Computed values

crystal & case & theory & remark & highest-frequency H vibrational mode (harmonic) [cm-1] & net charge on H by Bader partitioning [e] \\
\hline
interstitial H in amorphous In-Zn oxide (In:Zn = 2:1) & charge -1, with H bonded to In at 1.91 Å, In at 2.09 Å, and 2.55 Å from the nearest O & DFT-r2SCAN & a learned potential made the glass; this method's wavenumbers just missed their lab check & 1205 & -0.45 \\
substitutional hydrogen on an oxygen site (H_O) in amorphous InGaZnO4 & charge +1, with H bonded to Zn at 1.70 Å, Zn at 1.99 Å, In at 2.07 Å, and 2.62 Å from the nearest O & DFT-r2SCAN & a learned potential made the glass; this method's wavenumbers just missed their lab check & 1291 & -0.46 \\
one H sitting in an O vacancy of amorphous In-Ga oxide having In:Ga = 1:5 & charge +1, with H bonded to Ga at 1.55 Å, and 2.49 Å from the nearest O & DFT-r2SCAN & a learned potential made the glass; this method's wavenumbers just missed their lab check & 1937 & -0.41 \\
interstitial H in amorphous In-Ga-Zn oxide (In:Ga:Zn = 10:1:1) & charge -1, with H bonded to In at 1.76 Å, and 2.79 Å from the nearest O & DFT-r2SCAN & a learned potential made the glass; this method's wavenumbers just missed their lab check & 1604 & -0.39 \\
amorphous indium gallium zinc oxide (In:Ga:Zn = 5:1:3 in atomic ratio) with interstitial hydrogen & charge -1, with H bonded to Zn at 1.68 Å, In at 1.74 Å, and 2.44 Å from the nearest O & DFT-r2SCAN & a learned potential made the glass; this method's wavenumbers just missed their lab check & 1974 & -0.40 \\
O vacancy occupied by a single H atom in amorphous In-Ga-Zn-O (In:Ga:Zn = 3:1:2) & charge -1, with H bonded to Zn at 1.67 Å, In at 1.81 Å, and 2.48 Å from the nearest O & DFT-r2SCAN & a learned potential made the glass; this method's wavenumbers just missed their lab check & 1778 & -0.46 \\
H interstitial in an amorphous In-Zn mixed oxide (In:Zn = 1:5 by moles of metal) & charge -1, with H bonded to Zn at 1.62 Å, In at 2.07 Å, and 2.56 Å from the nearest O & DFT-r2SCAN & a learned potential made the glass; this method's wavenumbers just missed their lab check & 1502 & -0.42 \\
amorphous indium gallium zinc oxide (In:Ga:Zn = 5:1:6 in atomic ratio) with interstitial hydrogen & charge -1, with H bonded to In at 1.86 Å, Zn at 1.87 Å, and 2.33 Å from the nearest O & DFT-r2SCAN & a learned potential made the glass; this method's wavenumbers just missed their lab check & 1406 & -0.45 \\
amorphous indium gallium zinc oxide (In:Ga:Zn = 2:1:1 in atomic ratio) with interstitial hydrogen & charge -1, with H bonded to In at 1.75 Å, In at 1.88 Å, and 2.46 Å from the nearest O & DFT-r2SCAN & a learned potential made the glass; this method's wavenumbers just missed their lab check & 1904 & -0.42 \\
interstitial H in amorphous In-Ga-Zn oxide (In:Ga:Zn = 2:3:1) & charge -1, with H bonded to In at 1.72 Å, and 2.59 Å from the nearest O & DFT-r2SCAN & a learned potential made the glass; this method's wavenumbers just missed their lab check & 1773 & -0.33 \\
one H sitting in an O vacancy of amorphous In-Ga oxide having In:Ga = 3:1 & charge +1, with H bonded to Ga at 1.62 Å, In at 2.01 Å, and 2.75 Å from the nearest O & DFT-r2SCAN & a learned potential made the glass; this method's wavenumbers just missed their lab check & 1705 & -0.45 \\
an O vacancy holding one H in amorphous In-Ga-Zn oxide (In:Ga:Zn = 1:3:2) & charge -1, with H bonded to Zn at 1.57 Å, and 2.73 Å from the nearest O & DFT-r2SCAN & a learned potential made the glass; this method's wavenumbers just missed their lab check & 1672 & -0.43 \\